Calculations on the reaction Mo(PhEt)2 → Mo(PhEt)* + PhEt* (Mo(PhEt)2 = bis(ethylbenzene)molybdenum) at a full inhibitor layer of butanethiol (bound by BuSH → C4H9S* + ½ H2; 5.6 per nm²), less one molecule per cell, on bare TiN(100) surface (1.78 nm² supercell) with optB88-vdW//r2SCAN+rVV10 (remark: not checked against measurements; from a constrained structure, not a true saddle; its electronic state is in doubt; the inhibitors move aside, over an unknown barrier; the reference layer relaxed to a lower form) yield a ΔE‡ (from the adsorbed state) of 8.34 eV.
Calculations on the gas-phase ion-pair formation e⁻ + CuCp(CO) → CuCp⁻ + CO⁺ + e⁻ with r2SCAN-D4//ωB97X-D3(BJ) (remark: not checked against measurements; a structure keeps a stray imaginary mode) yield a thermochemical reaction threshold ΔE(0 K) of 15.39 eV.
With PBEsol, we obtain for the V_Au–Pt_Au complex in face-centered cubic gold (in the lowest-energy configuration along its migration path) (remark: a rival form or path lies close; this method missed its lab check) an Ω_rel of -8.9 Å3.
With r2SCAN-D4/SMD//B3LYP-D4, we obtain for Si–Cl bond cleavage by F⁻ in Si(SiH₃)₃–Cl (a cluster model of halogen-etched silicon) in aqueous solution (with 6 extra explicit water molecules and 1 M etchant, via an associative route) (remark: this method missed its lab check; the change with temperature is unreliable; rough, as its top isn't a saddle) a log10 of the reaction rate per bond in 1/s from the Eyring equation at 80 °C with 1 M etchant of 5.3.
With harmonic transition-state theory on r2SCAN+rVV10//rev-vdW-DF2, we obtain for dissociation of H from adsorbed AlH₃(N(CH₃)₃), leaving AlH₂(N(CH₃)₃)* with H* also adsorbed, at Rh(111) (remark: the same calculation in rev-vdW-DF2 missed its lab check on barriers; it probably has a faster way to split; the slab's lower magnetic state isn't used) a log10 k_b (s⁻¹ per site, unit coverages) at 300 °C of 12.4 and a log10 of the fraction of gas-phase collisions with the surface that lead to reaction at 300 °C of 0.0.
Calculations on the dissociation of adsorbed C₂H₅ into adsorbed C₂H₄ and H on the Co/Si-terminated CoSi(100) surface with r2SCAN+rVV10//rev-vdW-DF2 (remark: not checked against measurements; the slab's lower magnetic state isn't used) yield a ΔE of reaction with adsorbates at infinite separation of 0.11 eV.
With rev-vdW-DF2//r2SCAN+rVV10, we obtain for the etch step (*N)2(*NH)Si(NH2) + H2O(g) → (*N)(*NH)Si(NH2)(OH) + *NH (H2O breaking the Si-N back bond (to *N)) on Si₃N₄ (amorphous, surface NH₂: 4.3 nm⁻², surface NH: 4.3 nm⁻²) (Si center with Si-N distances of 1.71, 1.71, 1.81 and 1.85 Å before reaction, 1.85 Å bond cleaved, 1.16 nm² simulation cell) (remark: r2SCAN+rVV10 missed its lab check on barriers; a higher saddle may lie on the way; its edge-sharing tetrahedra may be unusually reactive; one patch of a glass that a learned potential made; one site of one small amorphous model; the surface is metastable, as it has a lower form) an intrinsic activation barrier (referenced to the adsorbed reactants) of 1.42 eV, a saddle-point energy relative to the separated-reactant asymptote of 0.76 eV and a ΔE‡_rev of 2.47 eV.
With rev-vdW-DF2 with HSE06 band edges, we obtain for Ge_Ga in zinc-blende gallium phosphide (space group F-43m, No. 216) (μ_i = μ_i(pure element) for every species) (remark: not checked against measurements) a defect formation energy at mid-gap of 1.21 eV and a q minimizing the formation energy E_f(q) at E_F = E_g/2 above the VBM of 1 e.
Calculations on the aqueous-phase oxidation, with HO₂⁻ as the oxidant, of the germanium–silicon bond in the Ge(OSiH₃)₃-SiH₃ cluster used to model SiGe under its native oxide (multistep oxidation in 1 M etchant with 3 extra explicit solvent waters) with ωB97M-V/C-PCM//B3LYP-D4 (remark: this method missed its lab check; the change with temperature is unreliable; another path, with a much lower barrier, may be taken instead; ωB97M-V's barriers for Ge and SiGe are far above those from measured etch rates) yield a log10 of the reaction rate per bond in 1/s from the Eyring equation at 80 °C with 1 M etchant of 4.9.
Calculations on MoO₂/Mo(110) with optB88-vdW//rev-vdW-DF2 (remark: the same calculation in rev-vdW-DF2 missed its lab check; some starts fell apart, so it may be short-lived) yield an adsorbate binding energy (negative = attractive) of -6.28 eV and a formation energy with Mo(s), H₂O(g) and H₂(g) as reference states of -2.31 eV.
With HSE06 on r2SCAN+rVV10 geometries, we obtain for a vacuum-separated Hf₀.₅Zr₀.₅O₂ (010) slab containing 6 cation planes and constructed from the non-centrosymmetric orthorhombic structure (space group Pca2_1) (spontaneous polarization along c, Hf/Zr/Hf/Zr plane sequence, top and bottom surfaces each with 2 HF added per 27 Å²) (remark: not checked against measurements; sensitive to the arrangement of H; the k-mesh can miss a band edge) a χ (bulk CBM, two-surface average) of 3.07 eV.
With r²SCAN, we obtain for Sn on Ti's site in anatase TiO2 (space group I41/amd) a d_min(Sn–O), q = +2 of 1.97 Å, an off-center displacement of Sn (charge state +2) of 0.07 Å, a d_min(Sn–O), q = +1 of 2.01 Å, an off-center displacement of Sn (charge state +1) of 0.03 Å, a d_min(Sn–O), q = 0 of 2.00 Å and an off-center displacement of Sn (charge state 0) of 0.00 Å.
Calculations on N on Sb's site in AlSb (space group F-43m) (in the growth that favours it most, with chemical potentials relative to the elements of -3.35 eV for N and -0.48 eV for Sb) with r2SCAN+rVV10 with HSE06 band edges (remark: an unsure finite-size correction; not checked against measurements) yield a formation energy (charge -3, Fermi level at VBM) of 8.55 eV.
Calculations on an O atom (bonded to 2 In, 1 Ga and 1 Zn; to 1 In, 1 Ga and 1 Zn without the defect; 3.65 Å from the defect) at an O vacancy holding one H (charge -1; as H on metal; the missing O was bonded to 1 In, 1 Ga and 1 Zn; nearest metals Ga at 1.6 Å, In at 2.2 Å, Zn at 2.9 Å, In at 3.3 Å and In at 3.5 Å) in amorphous oxide with a metal composition of In:Ga:Zn = 5:1:6 with LAK on r2SCAN geometries (remark: such values missed their lab check; a learned potential made the glass; it may ionize in a larger cell; metals trap two of the electrons, and in HSE06 such forms are almost never as stable as charge +1) yield a ¹⁷O quadrupolar coupling constant C_Q of 3.52 MHz.
Calculations on H_i at the a-SiO₂/a-InGaZnO₄ interface (model no. 2) (4.0 Å from interface 2 in a-SiO₂, bonded to 1 O for q = +1 and to 1 Si for q = -1) with HSE06 (remark: one site in one model; a metastable level; this method missed its lab check; includes rebonding) yield a vertical charge transition level above the VBM of amorphous InGaZnO₄ (charge -1 → 0) of 0.25 eV, an energy gained by relaxing the defect in charge state 0 from the geometry of charge state -1 of 2.28 eV and a mass-weighted displacement ΔQ between charge states 0 and -1 of 9.9 amu^½ Å.
Calculations on the AlH₃(N(CH₃)₃) adsorbate on W(110) with optB88-vdW//rev-vdW-DF2 (remark: the same calculation in rev-vdW-DF2 missed its lab check on binding energies) yield a G_ads (harmonic), 10 Pa, 200 °C of -2.30 eV, a G_ads (harmonic), 10 Pa, 300 °C of -2.03 eV and a G_ads (harmonic), 10 Pa, 400 °C of -1.76 eV.
With r2SCAN+rVV10//rev-vdW-DF2, we obtain for an overlayer of OH on Si-terminated TiSi(210) (b < c < a setting) (surface cell area 0.97 nm²) (remark: not checked against measurements; at best metastable in rev-vdW-DF2) a mean energy of formation per adsorbate from H₂O(g) and H₂(g) at 8.2 per nm² of -0.98 eV and a mean energy of formation per adsorbate from H₂O(g) and H₂(g) at 10.3 per nm² of -0.96 eV.
Calculations on the reaction Si-CH3 + H2O → Si-OH + CH4 of one molecule with one Si-CH3 bond in organosilicate glass (SiCOH) with one methyl group to three Si (modelled as Si30C10O55H30) (at one 1.83 Å bond picked as typical, with the attacked Si bonded to O at 1.61, O at 1.62, O at 1.64 and C at 1.83 Å, and the leaving C to 3 H and 1 Si at angles of 110°, 111° and 112° to the bond, before the molecule comes) with r2SCAN+rVV10 (remark: the glass is a bond-switching model) yield a Bader charge on the attacked Si atom of 3.16 e and a net Bader charge on the departing C of -0.74 e.
Calculations on the non-polar orthorhombic Pbcn polymorph of Hf₀.₅Zr₀.₅O₂ with 6.25 cat.% Sn and uncompensated vacancies on 1.56% of O sites (zero stress, one Hf₁₅Zr₁₅Sn₂O₆₃ special quasirandom structure (SQS)) with PBEsol (remark: not checked against measurements) yield an energy relative to the polar orthorhombic Pca2_1 phase of 74.4 meV per formula unit.
Calculations on CH₃OH/Ru(10-15) with rev-vdW-DF2 (remark: this method missed its lab check) yield an adsorbate binding energy (negative = attractive) of -1.02 eV and a formation energy (gas-phase references: CH₄, H₂O, H₂) of 0.15 eV.
Calculations on gaseous W(CF3)Cl5⁺ (doublet, cation of: pentachloro(trifluoromethyl)tungsten) with ωB97X-D3(BJ) yield a zero-point energy of 0.586 eV.
With PBEsol, we obtain for wurtzite Al0.75Sc0.25N with Gd on 12.5% of the cation sites (stress-free, one quasi-random Al30Sc12Gd6N48 cell, single domain) (remark: the same calculation in r2SCAN+rVV10 missed its lab check) a piezoelectric strain constant d33 of 27.7 pm/V, a piezoelectric strain constant d31 of -10.5 pm/V, a piezoelectric strain constant d15 of -3.5 pm/V and a d33,f piezo coefficient of a clamped thin film (c-axis direction) of 13.89 pm/V.
Calculations on Y-doped, O-deficient tetragonal ZrO₂ (P42/nmc) with Y on 6.25% of cation sites and compensating vacancies on 1.56% of O sites (epitaxially strained to the (001) plane of the polar phase at -2% biaxial strain, in its own lowest-energy orientation, single Zr₃₀Y₂O₆₃ SQS) with r2SCAN+rVV10 yield a crystal volume per cation-sublattice site of 33.07 Å3 and a σ_∥ (mean in-plane stress, tensile positive) of -6.4 GPa.
With r²SCAN, we obtain for Si on Ga's site next to interstitial H in wurtzite GaN (space group P63mc) (charge 0, Cs symmetry, local vibrational mode: the 2nd highest of 11) a Δω_harm (H→D at the defect) of -401.9 1/cm and a harmonic H/D frequency ratio with the defect's H replaced by D of 1.377.